DFT results

- 4H-CSi (P6_3mc, hexagonal), B–Ge complex (B_C–Ge_Si), 4H polytype, charge 0, spin 1/2, on the hexagonal site of Si and the quasi-cubic site of C, about C1 symmetry, nucleus: C with 3 Si at 1.88 to 1.89 Å and 1 Ge at 1.99 Å, 3.16 Å from the atom with the most spin: DD-PBE0 on HSE06 geometries isotropic ¹³C hyperfine coupling a 12.3 MHz, axial ¹³C hyperfine coupling b (A∥ = a + 2b) 12.0 MHz, net spin on the atom (in its Voronoi cell) 0.111 electrons
- C (Fd-3m, cubic), Mg–N complex (Mg_C–N_C), charge +1, spin 1, about C3v symmetry, nucleus: C with 4 C at 1.52 to 1.55 Å, 2.32 Å from the atom with the most spin, mean of 6 alike: PBEsol on HSE06 geometries isotropic ¹³C hyperfine coupling a 10.2 MHz, axial ¹³C hyperfine coupling b (A∥ = a + 2b) 2.44 MHz, net spin on the atom (in its Voronoi cell) 0.036 electrons